Computed values

r2SCAN ΔSCF on r2SCAN+rVV10 geometries gives a surface Si atom (bonded to H and 2 Si, and to F of the adsorbate; 0.1 Å above the adsorbate-free surface's top heavy atom) beside reacted hexafluorobutadiene (split into C4F5 (on Si) and F (on Si)) on hydrogen-passivated Si(100)-2×1 surface with a single H on every dimer atom (adsorbate coverage of 0.85 per nm²) (remark: its lab check passed, but had no case like this; other products may be lower) a core-level Si 2p3/2 binding energy (from the vacuum level of the adsorbate-free surface, calibrated to one measured line) of 105.31 eV, a core-level Si 2p3/2 binding-energy shift (relative to the substrate's own line) of 1.46 eV, an initial-state part of the Si 2p3/2 shift (relative to the substrate's own line) of 0.76 eV and a final-state (screening) part of the Si 2p3/2 shift (relative to the substrate's own line) of 0.70 eV.
PBEsol ΔSCF on r2SCAN+rVV10 geometries gives a Si atom (in C5H15N2Si; bonded to 2 N and C, and to O of the surface) of the adsorbed product of the step O-H* + SiMe2(NMe2)2 → O-SiMe(NMe2)2* + CH4 on α-cristobalite SiO2(101) with 4.9 single silanols per nm² (coverage 0.61 per nm²) (remark: its lab check passed, but had no case like this; the product may have lower forms) a core-level Si 2p3/2 binding energy (from the vacuum level of the adsorbate-free surface, calibrated to one measured line) of 106.89 eV and a core-level Si 2p3/2 binding-energy shift (relative to the substrate's own line) of -1.51 eV.